Task: estimate the transition-state theory on ωB97M-V//r2SCAN+rVV10 result for (cyclopentadienyl)trimethoxohafnium adsorbed on a-WO3 surface (4.1 OH nm⁻²) representing the native oxide of tungsten (1.46 nm² surface unit cell, gas-phase pressure of 10 Pa) (remark: not checked against measurements; a structure isn't fully relaxed; one patch of a glass that a learned potential made; the adsorbed molecule has a nearly broken bond).
Answer: log10(equilibrium coverage) of the molecularly adsorbed species at 250 °C, as a fraction of sites and with reactions neglected -0.9

Task: estimate the optB88-vdW//rev-vdW-DF2 result for atomic B adsorbed on Si-terminated NbSi2(10-12) (remark: the same calculation in rev-vdW-DF2 missed its lab check).
Answer: formation energy (reference species: BH3(g), H2(g)) -1.04 eV

Task: estimate the transition-state theory on r2SCAN+rVV10 result for the reaction O-H* + HfI4 → O-HfI3* + HI at a full inhibitor layer of bis(dimethylamino)dimethylsilane (bound by SiMe2(NMe2)2 + H* → SiC4H12N* + C2H7N; 1.7 per nm²) on amorphous HfO2 with 6.7 OH per 100 Å² of surface (1.19 nm² surface unit cell, gas-phase pressure of 10 Pa) (remark: not checked against measurements; an unconfirmed saddle; one patch of a glass that a learned potential made; other bonds change too; with estimated vibrations).
Answer: log k_b (base 10, backward reaction, s⁻¹) at 250 °C -4.9 and log10 γ (γ = reaction probability per collision) at 250 °C 0.0

Q: What does PBE0-D3(BJ)/SMD//B3LYP-D4 give for the Zr–N bond-breaking reaction of Zr(OH)3-NHZr(OH)3 (a cluster representing an oxidized zirconium nitride surface) with F⁻ in water (3 additional explicit waters, etchant concentration 1 mol/L, via initial coordination of the entering group to the metal) (remark: this method missed its lab check; includes the metal's uptake of water; the metal may hold too few waters; forms with a further bridge, which can be much lower, were left out)?
A: The Gibbs free energy of the reactant complex relative to the separated reactants at 25 °C is -101.3 kJ mol⁻¹, the activation free energy from the separated reactants to the first transition state (Zr–F bond formation) at 25 °C is -80.1 kJ mol⁻¹, the G_rel of the intermediate after coordination of a new non-water ligand to the metal and before bond cleavage (25 °C, reference: separated reactants) is -136.1 kJ mol⁻¹, the G(TS2) − G(separated reactants) for the Zr–N bond-breaking step at 25 °C is -85.8 kJ mol⁻¹ and the ΔG of the product complex vs. separated reactants (25 °C) is -172.7 kJ mol⁻¹.

Q: What does r2SCAN with HSE06 band edges give for a B-on-Al substitution in CuAu-I GaAlAs2 (ordered alloy, under the most favorable growth conditions for the defect, Δμ_B = -0.24 eV and Δμ_Al = -1.25 eV relative to the elemental phases) (remark: not checked against measurements)?
A: The formation energy at the VBM for charge state 0 is 1.06 eV and the energy of defect formation with the Fermi level at the gap centre is 1.06 eV.

Task: estimate the r2SCAN-D4 on a saddle from the learned potential OrbMol-v2 result for the gas-phase oxidative addition Rh(MeCp) + H2 → RhH2(MeCp) (remark: not checked against measurements; DFT didn't confirm this saddle).
Answer: transition-state electronic energy relative to the separated reactants (triplet path, step 1 of 2) -1.0 kJ/mol and transition-state electronic energy relative to the separated reactants (triplet path, step 2 of 2) -94.3 kJ/mol

Q: What does ωB97M-V//PBE0-D3(BJ) give for the gas-phase reaction TiCp(OtBu)3 → TiCp(OtBu)2 + OtBu (remark: not checked against measurements)?
A: The DH_298 (bond dissociation enthalpy) is 339.2 kJ mol⁻¹, the G(products) − G(reactants) at 298 K and 1 bar is 278 kJ mol⁻¹, the G(products) − G(reactants) at 500 K and 1 bar is 234 kJ mol⁻¹ and the G(products) − G(reactants) at 700 K and 1 bar is 190 kJ mol⁻¹.

Task: estimate the r2SCAN+rVV10 result for gaseous GaFCl2.
Answer: dimer formation energy from two monomers per dimer, negative if bound -1.77 eV

Task: estimate the PBEsol ΔSCF on r2SCAN+rVV10 geometries result for a surface O atom (bonded to H and Si, and to Al of the adsorbate; donating an H bond to Cl; 0.2 Å above the adsorbate-free surface's top heavy atom; one of 2 alike) beside reacted Al2Cl6 (split into 2 × AlCl3 (on O)) on α-cristobalite SiO2(101) slab with single (Q3) silanols at a coverage of 4.9 nm⁻² (adsorption density 0.61 nm⁻²) (remark: its lab check passed, but had no case like this; other products may be lower).
Answer: binding energy E_b of the oxygen 1s level with respect to the vacuum level of the surface without adsorbates (calibrated to one measured line) 539.45 eV and O 1s CLS relative to the substrate component 1.51 eV

Task: estimate the r2SCAN + T-matrix and Boltzmann transport result for In on Al's site in α-Al2O3 [R-3c] (charge -2, In relaxed off the site, no free-carrier scattering, 1e20 defects/cm³, 300 K, relaxation-time approximation) (remark: this method missed its lab check on dopants that give free carriers; the defect's scattering is probably a little low; may not be converged in the phonon mesh).
Answer: frequency up to which the spectral thermal conductivity integrates to 50% of κ_lat 4.7 THz and phonon MFP Λ at κ_cum/κ_L = 50% 37 nm

Task: estimate the r²SCAN result for interstitial H in amorphous Ga-Zn oxide (Ga:Zn = 1:2) (156-atom sample no. 4) (remark: a learned potential made the glass; not checked against measurements).
Answer: arithmetic mean of the energies at all O sites, relative to the lowest-energy form found, at charge +1 0.91 eV and spread (standard deviation) of the site energies over all O sites, charge state +1 0.34 eV

Q: What does ωB97M-V/SMD//B3LYP-D4 with 12 explicit outer waters give for the aqueous equilibrium [Ca(H2O)8]²⁺ + HPO4²⁻ ⇌ [Ca(HPO4)(H2O)7] + H2O (ligand, in any protonation state: phosphate) (remark: this method missed its lab check; the method's mean absolute error on like measurements is 1.8 log units)?
A: The log₁₀ K_bind (25 °C) is 5.2 and the Δ_rG⦵(25 °C) is -29.5 kJ mol⁻¹.

Q: What does harmonic transition-state theory on RPBE//rev-vdW-DF2 give for the reaction NiO(Cp)* → Ni(Cp)* + O* on Ni(111)?
A: The log10 of the rate constant of the forward reaction in s⁻¹ at 200 °C is 13.0, the log10 of the rate constant of the forward reaction in s⁻¹ at 300 °C is 13.1, the log10 of the rate constant of the forward reaction in s⁻¹ at 400 °C is 13.1 and the log10 of the reverse reaction rate per site in s⁻¹ at unit coverages and 300 °C is 6.3.

Q: What does r2SCAN+rVV10 give for the reaction GeH3* → GeH* + H2(g) (elimination from an adsorbed fragment; the group's H leaves with one of its own H atoms) at two bonded surface atoms (Ge-GeH3 and Ge-H) on otherwise H-covered Ge(110) (1.36 nm² cell) (remark: the saddle covers only part of the step; the surface rearranged as it relaxed)?
A: The d(H–H) at the TS (bond formed) is 1.19 Å, the transition-state interatomic distance of the Ge–H bond broken in the reaction, smaller of two values is 1.65 Å, the transition-state interatomic distance of the Ge–H bond broken in the reaction, larger of two values is 1.75 Å and the ν_i(TS), lower bound is 943 cm^-1.

Q: What does B3LYP-D4/C-PCM give for the first-formed intermediate in the aqueous reaction of H3PO4 with the TiO2 model cluster TiF3-OTi(OH)3 that cleaves the titanium–oxygen bond (3 further explicit waters, etchant at 1 mol/L, a path on which the metal first binds the new group; at this point: with the bond whole and a new group other than water on the metal)?
A: The Ti–O(leaving group) distance is 1.755 Å.

Q: What does PBE0-D3(BJ)/SMD//B3LYP-D4 give for Si-Ge bond oxidation by H2O2(aq) (SiGe under native oxide, cluster model Si(OSiH3)3-GeH3) (3 further explicit waters, etchant at 1 mol/L, a second alternative to the lowest path found, one-step oxidation) (remark: this method missed its lab check; ωB97M-V's barriers for Ge and SiGe are far above those from measured etch rates)?
A: The ΔG‡ at 25 °C (maximum rise in G from the reactants or any prior minimum) is 100.6 kJ mol⁻¹.

Q: What does HSE06 on r2SCAN geometries give for a Ga atom (neighbours O at 1.77, 1.82 and 1.83 Å; H at 1.67 Å; nearest metal Zn at 2.86 Å; 1.67 Å from the defect) at an O vacancy holding one H (charge -1; as H on metal; the missing O was bonded to 1 In, 1 Ga and 2 Zn; nearest metals Zn at 1.9 Å, Ga at 1.9 Å, In at 2.2 Å, Zn at 2.3 Å and Zn at 3.4 Å) in amorphous phase of In-Ga-Zn-O with 5:1:6 cation stoichiometry (remark: such values missed their lab check; a learned potential made the glass; it may ionize in a larger cell; metals trap two of the electrons, and in HSE06 such forms are almost never as stable as charge +1)?
A: The nuclear quadrupole coupling constant C_Q of ⁷¹Ga is 27.4 MHz and the η_Q is 0.43.

Q: What does RPBE//rev-vdW-DF2 give for Ti(CH3)2Cp adsorbed on Si-terminated C49-TiSi2(021) (axes a < c < b) (remark: the same calculation in rev-vdW-DF2 missed its lab check)?
A: The formation energy (reference species: Ti(s), CH4(g), H2(g)) is 7.04 eV.

Q: What does ωB97M-V/SMD//B3LYP-D4 with 12 explicit outer waters give for the [VO2Cl(H2O)3] species in an aqueous medium (singlet with an octahedral ligand arrangement)?
A: The total IAO charge of the explicit outer hydration shell is 0.20 e.

Task: estimate the PBE0-D3(BJ) result for gaseous Hf(MeCp)(OiPr)3.
Answer: dipole moment of the molecule, μ 0.79 D, HOMO eigenvalue -6.57 eV, theoretical frontier orbital energy gap 6.34 eV, zero-point vibrational energy (ZPVE) 1063.8 kJ mol⁻¹, molar entropy under standard conditions of pressure, 298 K 716 J/(mol K) and calculated harmonic wavenumber of the strongest IR absorption band 1209 cm^-1

Q: What does PBEsol give for wurtzite ZnO with Li on 8.33% of the cation sites and In on 8.33% of the cation sites (stress-free, one quasi-random Zn40Li4In4O48 cell, uniform polarization reversal through the layered hexagonal structure) (remark: the same calculation in r2SCAN+rVV10 missed its lab check; real films switch at far lower fields)?
A: The homogeneous-switching coercive field from the path's steepest slope, forward is 13.2 MV/cm and the intrinsic coercive field from the maximum slope of the switching path, backward is 11.9 MV/cm.

Q: What does HSE06 give for a Mn-on-Si substitution in β-silicon nitride [#176] (charge -2, spin 5/2, about Cs symmetry, nucleus: N with 2 Si at 1.65 Å and 1 Mn at 1.98 Å, 1.98 Å from the atom with the most spin)?
A: The p-projected spin magnetization within the atom's PAW sphere is 0.019 electrons.

Q: What does RPBE on rescaled rev-vdW-DF2 geometries give for subsurface O interstitial at the Si-terminated Mo3Si(110) surface (least strongly bound atom of the O adlayer (4.4 nm⁻², 3 per cell), lowest-energy site at a depth of 2.15 to 4.3 Å, other adatoms remaining on the surface) (remark: the same calculation in rev-vdW-DF2 missed its lab check on pure metals)?
A: The relative energy vs. surface O is 3.40 eV.

Q: What does r2SCAN-D4//ωB97X-D3(BJ) give for the IrO + OH dissociation channel of the isolated IrO(OH) molecule (remark: not checked against measurements; a ground state's spin is unsure)?
A: The bond dissociation energy (BDE) at 0 K is 4.65 eV.